Computed values

YZr2Te3 in P-6m2 / r2SCAN+rVV10 / theoretical density 7.07 g/cm3 / E_compound − E_competing phases 55 meV per atom / crystal binding energy relative to isolated atoms 5.18 eV per atom / total DOS at the Fermi energy 0.38 per eV per atom